First-principles data

| crystal | symmetry | case | method | remark | result |
|---|---|---|---|---|---|
| Cu₂CeLa₃O₈ | Amm2, No. 38 | at 6 GPa | BEEF-vdW | - | net spin moment 0.0 μB per atom |
| WNbNaO₆ | P4̄2₁m, No. 113 | +1% (001) biaxial strain | DFT (PBEsol) | - | theoretical band gap Eg 2.4 eV |
| InAl2BP4 | Cm | - | r2SCAN meta-GGA | - | d_avg (P site to first-shell neighbours) 2.275 Å |
| Cu2GaMnSe4 | C2 | - | DFT (PBEsol) | - | net spin moment 0.5 μB per atom |
| Ag2FeCuP2O8 | P-4 | -1.5% uniaxial strain along [001] | DFT (PBEsol) | - | theoretical band gap Eg 0.0 eV |
| TiGa₂InP₄ | P4̄2m, No. 111 | - | PET-OMat-S (machine-learned potential) | - | lowest zone-center optical phonon frequency (negative if imaginary) 68.99 1/cm |
| SnMnNa₂O₄ | P2/m, No. 10 | (010)-layered antiferromagnetic order | HSE06 hybrid DFT | - | theoretical band gap Eg 1.8 eV |
| Na₂SrS₂ | I4/mmm, No. 139 | constrained to the SrAg₂S₂ lattice | HSE06 hybrid DFT | - | theoretical min. direct gap 3.532 eV |
| Ga₂TeS | P4/mmm, No. 123 | - | rSCAN | - | theoretical band gap Eg 0.0 eV |
| Mo4SeTe7 | P3m1 | -1.2% biaxial strain in the (0001) plane | PBE0@PBE | - | theoretical band gap Eg 1.7 eV |
| Ag₃NiRh₂ | C2/m, No. 12 | - | r2SCAN+rVV10 | - | theoretical band gap Eg 0.0 eV |
| BiSbSTe₂ | Imm2, No. 44 | - | DFT (PBEsol) | - | average DOS within approximately ±0.2 eV of the Fermi level 0.651 states/eV per atom |
| IrCo₃Ti₄As₄ | P4̄3m, No. 215 | - | r2SCAN meta-GGA | doubtful: two programs disagree under PBEsol | optical constant k at λ = 589 nm 0.564 |
| Pt₄Cr | I4/m, No. 87 | - | r2SCAN meta-GGA | not the ground state | average volume per atom 15 Å³/atom |
| Mo₃S₄Se₂ | Cm, No. 8 | at 4 GPa | r2SCAN+D3(BJ) | doubtful | effective mass of electrons 0.58 m_e |
| monoclinic In₂Ge₂O₇ | - | +4.5% [001]/[010] shear strain | r2SCAN-L | - | effective mass of electrons 0.25 m_e |
| Ba2OTe | P4/nmm | -3% biaxial strain in the (001) plane | optB86b-vdW | - | photon energy at which the absorption coefficient reaches 10 μm⁻¹ 2.853 eV; reflectivity at 589 nm 21.95 %; refractive index at 589 nm 2.748; optical constant k at λ = 589 nm 0.185; refractive index at 193 nm 1.920; optical constant k at λ = 193 nm 1.890 |
| PtPdLaGe₂ | C2, No. 5 | - | MACE-MPA-0 (machine-learned potential) | doubtful: it relaxed to a cell whose proportions differ from the given one's by over 8% | E_f -0.9 eV/atom |
| FeKSe₂ | C2/c, No. 15 | -1.5% (001) biaxial strain | DFT (PBEsol) | - | average volume per atom 25 Å³/atom |
| Co₂NbTaSi₄ | P4̄m2, No. 115 | - | AM05 | - | E_f -0.4 eV/atom |
| Fe4PtNi | Cmmm | +1.6% biaxial strain in the (001) plane, other dimensions held | DFT (PBEsol) | - | net spin moment 1.9 μB per atom |
| GaNaTe₂ | P4̄m2, No. 115 | +0.5% (001) biaxial strain | DFT (PBEsol) | - | average volume per atom 34 Å³/atom |
| CuAg | P4/mmm, No. 123 | -1% [100] uniaxial strain | BEEF-vdW | - | average volume per atom 15 Å³/atom |
| TlPd₂Pt | P4/mmm, No. 123 | - | HSE06 hybrid DFT | doubtful: it includes the strain energy of another functional's geometry | E_f -0.3 eV/atom |